monoclinic HfO2 (P21/c) with uncompensated O vacancies on 3.12% of O sites, Hf32O62 cell, energetically most favorable orientation of this phase when held to the polar phase's (001) plane at -2% equibiaxial strain / r²SCAN (remark: not checked against measurements) / relative energy (polar Pca2_1 film = 0): -45.0 meV per formula unit
tetragonal (P42/nmc) Hf0.5Zr0.5O2 with uncompensated O vacancies on 1.56% of the O sites, 0% biaxial strain relative to the polar phase's (111) plane, lowest-energy orientation for this phase, one Hf16Zr16O63 SQS cell / LDA (remark: the same calculation in r2SCAN+rVV10 missed its lab check) / relative energy (polar Pca2_1 film = 0): 39.3 meV per formula unit